Calculated properties

- chalcopyrite GaCuTe2: derived from AMSET without the carriers' screening of phonons (r2SCAN's bands fitted to HSE06's, with spin-orbit coupling), and from the phonons' Boltzmann equation (r2SCAN+rVV10) figure of merit zT at 600 K and optimal hole doping, with κ_l scaled from its 300 K value 0.25
- ordered Ga0.5Al0.5Te [R3m, no. 160], temperature: 300: derived from AMSET without the carriers' screening of phonons (r2SCAN's bands fitted to HSE06's, with spin-orbit coupling), and from the phonons' Boltzmann equation (r2SCAN+rVV10) figure of merit zT at 600 K and optimal hole doping, with κ_l scaled from its 300 K value 0.080
- HgP2 [Pna21, no. 33], temperature: 300: derived from AMSET without the carriers' screening of phonons (r2SCAN's bands fitted to HSE06's, with spin-orbit coupling), and from the phonons' Boltzmann equation (r2SCAN+rVV10) figure of merit zT at 600 K and optimal hole doping, with κ_l scaled from its 300 K value 0.9
- MgSb2I2 [P-3m1, no. 164], temperature: 300: derived from AMSET without the carriers' screening of phonons (r2SCAN's bands fitted to HSE06's, with spin-orbit coupling), and from the phonons' Boltzmann equation (r2SCAN+rVV10) figure of merit zT at 600 K and optimal hole doping, with κ_l scaled from its 300 K value 0.21
- SrY2Te4 [P2/m]: derived from AMSET without the carriers' screening of phonons (r2SCAN's bands fitted to HSE06's, with spin-orbit coupling), and from the phonons' Boltzmann equation (r2SCAN+rVV10) figure of merit zT at 600 K and optimal hole doping, with κ_l scaled from its 300 K value 0.11
- NiBaO2 [Cmcm, no. 63], temperature: 300: derived from AMSET without the carriers' screening of phonons (r2SCAN's bands fitted to HSE06's, with spin-orbit coupling), and from the phonons' Boltzmann equation (r2SCAN+U) figure of merit zT at 600 K and optimal hole doping, with κ_l scaled from its 300 K value 0.060
- Th3P4-type Th3Sb4, temperature: 300: derived from AMSET without the carriers' screening of phonons (r2SCAN's bands fitted to HSE06's, with spin-orbit coupling), and from the phonons' Boltzmann equation (r2SCAN) figure of merit zT at 600 K and optimal hole doping, with κ_l scaled from its 300 K value 0.84
- β-RuP4 [P-1, no. 2], temperature: 300: derived from AMSET without the carriers' screening of phonons (r2SCAN's bands fitted to HSE06's, with spin-orbit coupling), and from the phonons' Boltzmann equation (r2SCAN) figure of merit zT at 600 K and optimal hole doping, with κ_l scaled from its 300 K value 0.17
- Sr2HgAs2 [Cmc21]: derived from AMSET without the carriers' screening of phonons (r2SCAN's bands fitted to HSE06's, with spin-orbit coupling), and from the phonons' Boltzmann equation (r2SCAN+rVV10) figure of merit zT at 600 K and optimal hole doping, with κ_l scaled from its 300 K value 0.46
- AgCuP4 [P-1, no. 2], temperature: 300: derived from AMSET without the carriers' screening of phonons (r2SCAN's bands fitted to HSE06's, with spin-orbit coupling), and from the phonons' Boltzmann equation (r2SCAN) figure of merit zT at 600 K and optimal hole doping, with κ_l scaled from its 300 K value 2.24